First-principles data

1. KCuP3O9 [P1, No. 1]: DFT-r2SCAN net moment 0.07 μB per atom
2. Na2LiPuBr6 [R3, No. 146]: r2SCAN+rVV10 net moment 0.50 μB per atom
3. V2WZn [P4/mmm]: DFT-r2SCAN net moment 0.00 μB per atom
4. MnPt6Au [P4/mmm]: DFT-r2SCAN net moment 0.00 μB per atom